Simulation summary

Calculations on Cd₂Ca₂As₃ (C2/m) with r2SCAN shifted to the HSE06 gap yield a refractive index in the long-wavelength limit of 3.32, an optical permittivity ε_opt of 11.0, a real part of the complex refractive index at 589 nm of 3.94, a Δn (long-wavelength limit) of 0.175, an optical anisotropy Δn (589 nm) of 0.556 and a photon energy hν at the 1 per micron onset of direct absorption of 1.08 eV. Calculations on MnRa₂B₆O₁₂ (R3̄) with r2SCAN+U shifted to the HSE06 gap yield a refractive index in the long-wavelength limit of 1.69, an optical permittivity ε_opt of 2.87, a real part of the complex refractive index at 589 nm of 1.71, a Δn (long-wavelength limit) of 0.080, an optical anisotropy Δn (589 nm) of 0.083 and an Abbe number (ν_d) of 65. Calculations on K₅AsS₄Cl₂ (Amm2) with r2SCAN+rVV10 shifted to the HSE06 gap yield a refractive index in the long-wavelength limit of 1.77, an optical permittivity ε_opt of 3.14, a real part of the complex refractive index at 589 nm of 1.82, a Δn (long-wavelength limit) of 0.005, an optical anisotropy Δn (589 nm) of 0.006 and an Abbe number (ν_d) of 23. Calculations on BiAlPt₂Hf₂ (I4̄2d) with r2SCAN shifted to the HSE06 gap yield a refractive index in the long-wavelength limit of 4.05, an optical permittivity ε_opt of 16.4, a real part of the complex refractive index at 589 nm of 5.37, a Δn (long-wavelength limit) of 0.019, an optical anisotropy Δn (589 nm) of 0.227 and a photon energy hν at the 1 per micron onset of direct absorption of 1.62 eV.